Computed values

## V3Ta2NbC6 (P-3m1)
mBEEF results
average DOS within approximately ±0.4 eV of the Fermi level: 0.425 states/eV per atom

## intermetallic AgInSn (Ima2)
DFT-LDA results
average DOS within approximately ±0.4 eV of the Fermi level: 0.407 states/eV per atom